Formula; Space group; Method; Remark; Result
TaTi2Al4; I4/mmm, no. 139; PBEsol; -; bulk modulus 130 GPa
La3Mg2Ga; P-3m1; r2SCAN; -; volume per atom 29.5 Å^3/atom
Ca6ZrSe2S6; Fm-3m, no. 225; rev-vdW-DF2; -; formation enthalpy -2.14 eV per atom
Mg2YAg3; P4/mmm, no. 123; PET-MAD-S 1.6 (machine-learned potential); without LO-TO splitting; highest Γ-point phonon frequency 229 cm-1
lanthanum diselenide; C2/m, no. 12; LDA; -; formation enthalpy -1.69 eV per atom
ZrPbS3Se; Cmc21; rVV10; -; average electron effective mass 0.63 m0
BaNbBiO6; P312, no. 149; r2SCAN+D3(BJ)-ATM; without LO-TO splitting; highest Γ-point phonon frequency 692 cm-1
CaAg3Ga; I4mm, no. 107; HSE06; -; calculated VBM–CBM gap 0.00 eV